First-principles data

| formula | symmetry | system | functional | remark | result |
|---|---|---|---|---|---|
| Ge1 Ni1 P3 | Cc | neutral B in an interstitial position, supercell of 30 atoms | DFT-PBEsol | - | electronic density of states near the Fermi level (within about 0.4 eV) 0.319 states/eV per atom |
| pyrite-type PdSe2 | - | Ca incorporated on the Pd sublattice, site fraction 1/16 | hybrid DFT (HSE06) | - | electronic density of states near the Fermi level (within about 0.4 eV) 0.422 states/eV per atom |
| rock-salt ZrN | Fm-3m | Ru substituting for Zr, 6.25% Ru | hybrid DFT (HSE06) | - | electronic density of states near the Fermi level (within about 0.4 eV) 0.274 states/eV per atom |
| TaTi3C4 | Pm-3m | neutral C interstitial, 32-atom cell | hybrid DFT (HSE06) | - | electronic density of states near the Fermi level (within about 0.4 eV) 0.197 states/eV per atom |
| Mg3 Sc1 Zn8 | P3m1 | neutral Mg-on-Zn antisite (site 2 of 4), supercell of 36 atoms | HISS | - | electronic density of states near the Fermi level (within about 0.4 eV) 0.271 states/eV per atom |
| Pt1 Si1 Ti1 | P6_3mc | Au incorporated on the Pt sublattice, site fraction 1/12 | DFT (r2SCAN) | - | electronic density of states near the Fermi level (within about 0.4 eV) 0.423 states/eV per atom |
| Pt1 S4 Se2 Ta2 | - | 2D sheet | hybrid DFT (HSE06) | - | electronic density of states near the Fermi level (within about 0.4 eV) 0.087 states/eV per atom |
| ScTe | P63/mmc | - | PBEsol+SOC | - | electronic density of states near the Fermi level (within about 0.4 eV) 0.616 states/eV per atom |
| Nb1 Ni1 Si2 | P4/nmm | - | DFT-PBEsol | - | electronic density of states near the Fermi level (within about 0.4 eV) 0.584 states/eV per atom; electron spin polarization in an energy window around EF -3.01 %; largest single-site spin moment (m_max) 0.139 μB |
| Mg1 Pt3 | Cmmm | Ag incorporated on the Pt sublattice (next to 4 Mg and 8 Pt), Ag doping level: 2.78% | hybrid DFT (HSE06) | - | electronic density of states near the Fermi level (within about 0.4 eV) 0.502 states/eV per atom |
| Y2Pd3RhGe4 | P-4m2 | neutral Pd vacancy (4-fold site), 40-atom cell | DFT (r2SCAN) | - | electronic density of states near the Fermi level (within about 0.4 eV) 0.478 states/eV per atom |
| As1 Si1 Te2 Ti2 | - | neutral Si vacancy defect in a sheet, supercell of 24 atoms | DFT (r2SCAN) | - | electronic density of states near the Fermi level (within about 0.4 eV) 0.475 states/eV per atom |
| Cr2GaC MAX phase | - | - | r2SCAN+rVV10 | - | electronic density of states near the Fermi level (within about 0.4 eV) 0.802 states/eV per atom |
| Si2 Ti1 | P3_212 | Ag incorporated on the Ti sublattice, site fraction 1/9 | DFT (r2SCAN) | - | electronic density of states near the Fermi level (within about 0.4 eV) 0.350 states/eV per atom |
| Au3 Ga1 Mg4 | P4/mmm | neutral Au-on-Ga antisite, supercell of 32 atoms | DFT (r2SCAN) | - | electronic density of states near the Fermi level (within about 0.4 eV) 0.258 states/eV per atom |
| Ir2 La3 Ni1 Zn3 | P-62m | - | MS-B86bl | - | electronic density of states near the Fermi level (within about 0.4 eV) 0.557 states/eV per atom; mixing enthalpy with respect to P-62m LaIrZn and P-62m LaNiZn -15.09 meV atom⁻¹ |
| Hf1 Se7 Te3 Zr4 | P3m1 | neutral Zr vacancy defect (site 4 of 4), supercell of 45 atoms | HSE06+D3(BJ) | - | electronic density of states near the Fermi level (within about 0.4 eV) 0.248 states/eV per atom |
| Co4 Mo1 Ta1 | C2/m | neutral Mo-on-Co antisite (site 1 of 3), supercell of 36 atoms | r2SCAN+rVV10 | - | electronic density of states near the Fermi level (within about 0.4 eV) 1.073 states/eV per atom; electron spin polarization in an energy window around EF -16.82 %; net spin magnetisation per cell 41.48 μB; largest single-site spin moment (m_max) 1.856 μB |
| Au3 Ni2 Ti3 | P-62m | Ta incorporated on the Ti sublattice, site fraction 1/9 | r2SCAN+rVV10 | doubtful: the average over energy may be far from the value at the Fermi level itself, and can even change the other way | electronic density of states near the Fermi level (within about 0.4 eV) 0.788 states/eV per atom |
| hcp Al | P63/mmc | Pb substituting for Al, 1 in 48 | r2SCAN-L | - | electronic density of states near the Fermi level (within about 0.4 eV) 0.440 states/eV per atom |
| full-Heusler MnCo2Sn | - | Bi incorporated on the Co sublattice, site fraction 1/16 | DFT (r2SCAN) | - | electronic density of states near the Fermi level (within about 0.4 eV) 0.353 states/eV per atom; electron spin polarization in an energy window around EF 16.95 %; net spin magnetisation per cell 46.09 μB; largest single-site spin moment (m_max) 3.652 μB |
| Ga2 La5 Sn1 | I4/mcm | neutral La vacancy defect (14-fold site), supercell of 32 atoms | WC | - | electronic density of states near the Fermi level (within about 0.4 eV) 1.198 states/eV per atom |
| ScRu2RhGa4 | R-3m | - | rev-vdW-DF2 | - | electronic density of states near the Fermi level (within about 0.4 eV) 0.378 states/eV per atom |
| C2 N2 Ta3 W1 | Pmm2 | - | DFT (r2SCAN) | - | electronic density of states near the Fermi level (within about 0.4 eV) 0.375 states/eV per atom |